crystal & space group & method & result \\
\hline
In3MgY6 & No. 11 & r²SCAN & average Y Bader charge 1.11 e; average Mg Bader charge -0.92 e; average In Bader charge -1.92 e \\
Mn3Pt2Rh3 & No. 65 & r²SCAN & average Mn Bader charge 0.90 e; average Rh Bader charge -0.33 e; average Pt Bader charge -0.85 e \\
Al2FeZr6 & No. 189 & r²SCAN & average Zr Bader charge 0.83 e; average Fe Bader charge -2.03 e; average Al Bader charge -1.48 e \\
CsHO4S & No. 14 & r²SCAN & average Cs Bader charge 0.93 e; average H Bader charge 0.66 e; average S Bader charge 4.03 e; average O Bader charge -1.41 e \\
CaSe6Sn5 & No. 12 & r2SCAN+rVV10 & average Ca Bader charge 1.48 e; average Sn Bader charge 0.93 e; average Se Bader charge -1.02 e \\
Cu3LaY & No. 63 & r²SCAN & average La Bader charge 1.41 e; average Y Bader charge 1.51 e; average Cu Bader charge -0.98 e \\
Au2F8Pb & No. 97 & r²SCAN & average Pb Bader charge 1.70 e; average Au Bader charge 1.55 e; average F Bader charge -0.60 e \\
Ca6CuGa5 & No. 65 & r²SCAN & average Ca Bader charge 1.30 e; average Cu Bader charge -1.20 e; average Ga Bader charge -1.32 e \\
AuRhSr6 & No. 12 & r2SCAN+rVV10 & average Sr Bader charge 0.85 e; average Rh Bader charge -2.91 e; average Au Bader charge -2.19 e \\
CaCl8Li2Np & No. 2 & r2SCAN+U & average Li Bader charge 0.91 e; average Ca Bader charge 1.62 e; average Np Bader charge 2.37 e; average Cl Bader charge -0.72 e \\
Ti4CN3 & R-3m & r²SCAN & average Ti Bader charge 1.84 e; average C Bader charge -1.91 e; average N Bader charge -1.81 e \\
BaAu4SnSb2 & P4/mmm & r2SCAN+rVV10 & average Ba Bader charge 1.35 e; average Au Bader charge -0.58 e; average Sn Bader charge 0.76 e; average Sb Bader charge 0.11 e \\